First-principles data

According to MACE-MPA-0 (machine-learned potential), ordered BaSe$_{0.25}$Te$_{0.75}$ (Pmmm) has an atomic volume of 42.6 Å^3/atom.